| Formula | Case | Method | Remark | Result |
|---|---|---|---|---|
| amorphous InGaZnO4 (a-InGaZnO4) | O vacancy (charge +1) | HSE06 on r2SCAN geometries | not checked against measurements; a learned potential made the glass; such forms are almost never the stable ones; most sites may ionize in a larger cell; some sites ionize in HSE06 | standard deviation σ of the entire electron paramagnetic resonance spectrum due to indium, gallium and hydrogen hyperfine splittings, mean of 53 sites 196.5 mT; standard deviation σ of the entire electron paramagnetic resonance spectrum due to indium, gallium and hydrogen hyperfine splittings, smallest of 53 sites 7.0 mT; square root of the second central moment of the full In, Ga and H EPR hyperfine pattern, maximum over 53 sites 538.2 mT; 1σ dispersion across 53 sites of the root-mean-square width of the complete electron paramagnetic resonance spectrum from In, Ga and H hyperfine couplings 153.1 mT |
| amorphous Ga-Zn-O with Ga:Zn = 1:2 | O vacancy (charge +1; the missing O was bonded to 1 Ga and 3 Zn; nearest metals Zn at 1.6 Å, Zn at 1.9 Å, Zn at 2.2 Å, Ga at 3.2 Å and Zn at 3.2 Å) | r²SCAN | not checked against measurements; a learned potential made the glass; this form is never the stable one in HSE06 | second-moment width √M2 of the full In, Ga and H ESR hyperfine envelope 3.2 mT; root-mean-square width of the entire electron spin resonance spectrum arising from indium, gallium and hydrogen hyperfine interactions (neglecting the nucleus that broadens it most) 1.4 mT; spin-density participation ratio normalised to a cell of about 160 atoms 0.064 |
| amorphous In-Zn-O with In:Zn = 1:2 | O vacancy (charge +1; the missing O was bonded to 1 In and 2 Zn; nearest metals Zn at 1.9 Å, Zn at 1.9 Å, In at 2.1 Å, Zn at 3.3 Å and Zn at 3.4 Å) | HSE06 on r2SCAN geometries | not checked against measurements; a learned potential made the glass; this form is never the stable one in HSE06 | second-moment width √M2 of the full In, Ga and H ESR hyperfine envelope 75.5 mT; root-mean-square width of the entire electron spin resonance spectrum arising from indium, gallium and hydrogen hyperfine interactions (neglecting the nucleus that broadens it most) 3.2 mT; spin-density participation ratio normalised to a cell of about 160 atoms 0.076 |
| amorphous Ga-Zn oxide (Ga:Zn = 2:1) | O vacancy holding one H (charge 0; as H on metal; the missing O was bonded to 3 Ga; nearest metals Ga at 1.6 Å, Ga at 1.9 Å, Ga at 2.1 Å, Ga at 3.6 Å and Ga at 3.6 Å) | r²SCAN | not checked against measurements; a learned potential made the glass; this form is never the stable one in HSE06 | second-moment width √M2 of the full In, Ga and H ESR hyperfine envelope 71.2 mT; root-mean-square width of the entire electron spin resonance spectrum arising from indium, gallium and hydrogen hyperfine interactions (neglecting the nucleus that broadens it most) 47.3 mT; spin-density participation ratio normalised to a cell of about 170 atoms 0.049 |
| amorphous In-Ga oxide (In:Ga = 1:2) | O vacancy (charge +1; the missing O was bonded to 1 In and 2 Ga; nearest metals Ga at 1.8 Å, Ga at 1.9 Å, In at 2.0 Å, Ga at 3.0 Å and Ga at 3.3 Å) | LAK on r2SCAN geometries | not checked against measurements; a learned potential made the glass; this form is never the stable one in HSE06 | second-moment width √M2 of the full In, Ga and H ESR hyperfine envelope 109.7 mT; root-mean-square width of the entire electron spin resonance spectrum arising from indium, gallium and hydrogen hyperfine interactions (neglecting the nucleus that broadens it most) 75.5 mT; spin-density participation ratio normalised to a cell of about 180 atoms 0.045 |
| amorphous In-Ga-O with In:Ga = 3:1 | O vacancy (charge +1; the missing O was bonded to 2 In and 2 Ga; nearest metals Ga at 1.8 Å, Ga at 2.2 Å, In at 2.5 Å, In at 2.6 Å and In at 3.6 Å) | r²SCAN | not checked against measurements; a learned potential made the glass; it may ionize in a larger cell; this form is never the stable one in HSE06 | second-moment width √M2 of the full In, Ga and H ESR hyperfine envelope 95.9 mT; root-mean-square width of the entire electron spin resonance spectrum arising from indium, gallium and hydrogen hyperfine interactions (neglecting the nucleus that broadens it most) 33.4 mT; spin-density participation ratio normalised to a cell of about 180 atoms 0.035 |
| amorphous In-Ga-O with In:Ga = 1:1 | O vacancy (charge +1; the missing O was bonded to 2 In and 1 Ga; nearest metals In at 1.9 Å, In at 2.0 Å, Ga at 2.3 Å, Ga at 3.6 Å and Ga at 3.6 Å) | HSE06 on r2SCAN geometries | not checked against measurements; a learned potential made the glass; this form is never the stable one in HSE06 | second-moment width √M2 of the full In, Ga and H ESR hyperfine envelope 397.0 mT; root-mean-square width of the entire electron spin resonance spectrum arising from indium, gallium and hydrogen hyperfine interactions (neglecting the nucleus that broadens it most) 102.9 mT; spin-density participation ratio normalised to a cell of about 180 atoms 0.039 |
| amorphous oxide with a metal composition of In:Ga:Zn = 1:3:2 | O vacancy holding one H (charge 0; as H on metal; the missing O was bonded to 3 Ga; nearest metals Ga at 1.8 Å, Ga at 1.8 Å, Ga at 2.0 Å, Ga at 3.5 Å and Zn at 3.5 Å) | LAK on r2SCAN geometries | not checked against measurements; a learned potential made the glass; it may ionize in a larger cell; this form is never the stable one in HSE06 | second-moment width √M2 of the full In, Ga and H ESR hyperfine envelope 78.6 mT; root-mean-square width of the entire electron spin resonance spectrum arising from indium, gallium and hydrogen hyperfine interactions (neglecting the nucleus that broadens it most) 46.7 mT; spin-density participation ratio normalised to a cell of about 170 atoms 0.053 |
| amorphous Ga2O3 (a-Ga2O3) | O vacancy holding one H (charge 0; as H on metal; the missing O was bonded to 3 Ga; nearest metals Ga at 1.8 Å, Ga at 1.9 Å, Ga at 2.1 Å, Ga at 3.1 Å and Ga at 3.3 Å) | LAK on r2SCAN geometries | not checked against measurements; a learned potential made the glass; this form is never the stable one in HSE06 | second-moment width √M2 of the full In, Ga and H ESR hyperfine envelope 108.0 mT; root-mean-square width of the entire electron spin resonance spectrum arising from indium, gallium and hydrogen hyperfine interactions (neglecting the nucleus that broadens it most) 46.8 mT; spin-density participation ratio normalised to a cell of about 180 atoms 0.041 |
| amorphous oxide with a metal composition of In:Ga:Zn = 3:1:1 | O vacancy (charge +1; the missing O was bonded to 2 In and 1 Ga; nearest metals In at 1.7 Å, Ga at 2.0 Å, In at 2.3 Å, In at 3.0 Å and In at 3.4 Å) | LAK on r2SCAN geometries | not checked against measurements; a learned potential made the glass; it may ionize in a larger cell; this form is never the stable one in HSE06 | second-moment width √M2 of the full In, Ga and H ESR hyperfine envelope 157.9 mT; root-mean-square width of the entire electron spin resonance spectrum arising from indium, gallium and hydrogen hyperfine interactions (neglecting the nucleus that broadens it most) 29.2 mT; spin-density participation ratio normalised to a cell of about 170 atoms 0.068 |
| amorphous oxide with a metal composition of In:Ga:Zn = 1:2:1 | O vacancy holding one H (charge 0; as H on metal; the missing O was bonded to 1 In and 2 Zn; nearest metals Zn at 1.8 Å, Zn at 1.8 Å, In at 2.6 Å, Ga at 3.3 Å and Ga at 3.7 Å) | LAK on r2SCAN geometries | not checked against measurements; a learned potential made the glass; this form is never the stable one in HSE06 | second-moment width √M2 of the full In, Ga and H ESR hyperfine envelope 883.3 mT; root-mean-square width of the entire electron spin resonance spectrum arising from indium, gallium and hydrogen hyperfine interactions (neglecting the nucleus that broadens it most) 6.0 mT; spin-density participation ratio normalised to a cell of about 170 atoms 0.026 |
| amorphous oxide with a metal composition of In:Ga:Zn = 1:3:6 | O vacancy (charge +1; the missing O was bonded to 2 Ga and 1 Zn; nearest metals Ga at 1.7 Å, Ga at 1.7 Å, Zn at 2.0 Å, Zn at 3.1 Å and Zn at 3.5 Å) | HSE06 on r2SCAN geometries | not checked against measurements; a learned potential made the glass; this form is never the stable one in HSE06 | second-moment width √M2 of the full In, Ga and H ESR hyperfine envelope 108.8 mT; root-mean-square width of the entire electron spin resonance spectrum arising from indium, gallium and hydrogen hyperfine interactions (neglecting the nucleus that broadens it most) 14.3 mT; spin-density participation ratio normalised to a cell of about 150 atoms 0.028 |